{"compound": "NaMoCl6", "space_group": "R-3, #148", "method": "PBEsol", "density of states within about 0.4 eV of the Fermi level [states/eV per atom]": 0.511, "spin polarisation near the Fermi level [%]": 75.87, "largest spin moment on one atom [μB]": 0.835}
{"compound": "ordered Sn0.125Si0.875", "space_group": "P2_1/m, #11", "method": "TM", "density of states within about 0.4 eV of the Fermi level [states/eV per atom]": 0.128}